bare AlN(10-10), Cl atom (bonded to Al of the surface) of reacted Cl2 (split into Cl (on Al) and Cl (on N)), coverage 1.08 per nm² by PBEsol ΔSCF on r2SCAN+rVV10 geometries (remark: its lab check passed, but had no case like this; other products may be lower) => core-level Cl 2p3/2 binding energy (from the vacuum level of the adsorbate-free surface, calibrated to one measured line) 203.54 eV
bare, unpassivated (-111) surface of the monoclinic polymorph of HfO2, Cl atom (in Cl3Ge; bonded to Ge, and to Hf of the surface; one of 2 alike) of reacted GeCl4 (split into Cl3Ge (on Hf and O) and Cl (on Hf)), adsorbed at a surface density of 0.76 × 10¹⁴ per cm² by PBEsol ΔSCF on r2SCAN+rVV10 geometries (remark: its lab check passed, but had no case like this; other products may be lower) => core-level Cl 2p3/2 binding energy (from the vacuum level of the adsorbate-free surface, calibrated to one measured line) 205.52 eV
bare TiN(100) surface, Cl atom (in Cl4Ta; bonded to Ta, and to Ti of the surface; one of 4 alike) of the adsorbed product of the step TaCl5 → TaCl4* + Cl*, adsorbed at a surface density of 0.86 × 10¹⁴ per cm² by PBEsol ΔSCF on r2SCAN+rVV10 geometries (remark: its lab check passed, but had no case like this; the product may have lower forms) => core-level Cl 2p3/2 binding energy (from the Fermi level, calibrated to one measured line) 199.46 eV